Simulation summary

## Mo1 Nb3 S8 [P-6m2, #187]
TPSS results
largest atomic spin magnetic moment: 0.003 Bohr magnetons

## LiGdOS [P4/nmm]
DFT-PBE results
largest atomic spin magnetic moment: 6.770 Bohr magnetons

## Ag1 Mn7 O12 Rh2 [C2, #5]
DFT (r2SCAN) results
largest atomic spin magnetic moment: 4.500 Bohr magnetons

## Co1 Li2 Mn3 O8 [R3m, #160]
PBEsol+U results
largest atomic spin magnetic moment: 3.034 Bohr magnetons

## V2Se3Te, sheet
DFT-PBE results
largest atomic spin magnetic moment: 0.962 Bohr magnetons

## Cd1 Mn1 Te2 [Cm, #8], under uniaxial strain of +1.5% in the [010] direction, other dimensions fixed
DFT-PBEsol results
largest atomic spin magnetic moment: 4.026 Bohr magnetons
strain energy E_s: 1.292 meV per atom
σ (uniaxial, tension positive): 0.963 GPa

## Mn1 O3 V1 [R-3, #148], P = 3 GPa
DFT-PBE results
largest atomic spin magnetic moment: 4.034 Bohr magnetons

## cubic perovskite potassium manganese fluoride [Pm-3m, #221]
WC results
largest atomic spin magnetic moment: 4.291 Bohr magnetons
expt.: ordered moment = 5.1 μB (perovskite, for Mn, neutron diffraction)